Calculated properties

r2SCAN+rVV10 predicts that Tl2CeU2S6 (space group C2/m) has a mean Bader basin volume (Tl) of 32.3 Å³, a mean Bader basin volume (Ce) of 20.4 Å³, a mean Bader basin volume (U) of 20.6 Å³ and a mean Bader basin volume (S) of 31.4 Å³.
r2SCAN+U gives MgCoSi2O6 (space group C2/c) a mean Bader basin volume (Mg) of 5.0 Å³, a mean Bader basin volume (Co) of 9.1 Å³, a mean Bader basin volume (Si) of 2.8 Å³ and a mean Bader basin volume (O) of 14.9 Å³.
DFT (r2SCAN) gives ScHfNiRh (space group F-43m) a mean Bader basin volume (Sc) of 10.2 Å³, a mean Bader basin volume (Hf) of 14.2 Å³, a mean Bader basin volume (Ni) of 17.9 Å³ and a mean Bader basin volume (Rh) of 23.4 Å³.
DFT (r2SCAN) predicts that Ag2UW2O10 (space group Pnma) has a mean Bader basin volume (Ag) of 18.4 Å³, a mean Bader basin volume (U) of 14.3 Å³, a mean Bader basin volume (W) of 9.0 Å³ and a mean Bader basin volume (O) of 13.3 Å³.
r2SCAN+rVV10 predicts that oxygen difluoride (space group Pnma) has a mean Bader basin volume (O) of 11.3 Å³ and a mean Bader basin volume (F) of 14.0 Å³.
r2SCAN+U+rVV10 gives VF3·2H2O (space group P21/c) a mean Bader basin volume (V) of 7.8 Å³, a mean Bader basin volume (O) of 16.3 Å³, a mean Bader basin volume (H) of 1.5 Å³ and a mean Bader basin volume (F) of 14.6 Å³.
DFT (r2SCAN) gives GdYW2Si2C (space group Cm) a mean Bader basin volume (Gd) of 16.9 Å³, a mean Bader basin volume (Y) of 15.0 Å³, a mean Bader basin volume (W) of 18.3 Å³, a mean Bader basin volume (Si) of 20.6 Å³ and a mean Bader basin volume (C) of 14.2 Å³.
r2SCAN+rVV10 predicts that (H3O)CdCl3 (space group Pnma) has a mean Bader basin volume (Cd) of 16.4 Å³, a mean Bader basin volume (O) of 17.4 Å³, a mean Bader basin volume (H) of 1.7 Å³ and a mean Bader basin volume (Cl) of 30.9 Å³.
DFT (r2SCAN) predicts that bichromate of potash (space group C2/c) has a mean Bader basin volume (K) of 19.5 Å³, a mean Bader basin volume (Cr) of 7.3 Å³ and a mean Bader basin volume (O) of 17.7 Å³.
DFT (r2SCAN) gives ScHfPtCu (space group F-43m) a mean Bader basin volume (Sc) of 10.4 Å³, a mean Bader basin volume (Hf) of 14.3 Å³, a mean Bader basin volume (Pt) of 27.3 Å³ and a mean Bader basin volume (Cu) of 17.8 Å³.
DFT (r2SCAN) predicts that Hf4ZnP (space group I422) has a mean Bader basin volume (Hf) of 18.0 Å³, a mean Bader basin volume (Zn) of 17.9 Å³ and a mean Bader basin volume (P) of 20.9 Å³.
DFT (r2SCAN) predicts that Hf2ZrBi (space group P21/m) has a mean Bader basin volume (Hf) of 20.2 Å³, a mean Bader basin volume (Zr) of 19.6 Å³ and a mean Bader basin volume (Bi) of 33.9 Å³.
r2SCAN+U predicts that K2NaNpF6 (space group P21/c) has a mean Bader basin volume (K) of 19.7 Å³, a mean Bader basin volume (Na) of 8.2 Å³, a mean Bader basin volume (Np) of 19.5 Å³ and a mean Bader basin volume (F) of 17.9 Å³.
DFT (r2SCAN) gives BaSr4Ca (space group P4/mmm) a mean Bader basin volume (Ba) of 52.3 Å³, a mean Bader basin volume (Sr) of 51.0 Å³ and a mean Bader basin volume (Ca) of 74.8 Å³.
DFT (r2SCAN) predicts that CaPdZn2Si (space group Imm2) has a mean Bader basin volume (Ca) of 13.8 Å³, a mean Bader basin volume (Pd) of 22.1 Å³, a mean Bader basin volume (Zn) of 17.1 Å³ and a mean Bader basin volume (Si) of 19.6 Å³.
DFT (r2SCAN) gives LiTlTiO3 (space group Cmcm) a mean Bader basin volume (Li) of 3.3 Å³, a mean Bader basin volume (Tl) of 24.6 Å³, a mean Bader basin volume (Ti) of 7.3 Å³ and a mean Bader basin volume (O) of 14.5 Å³.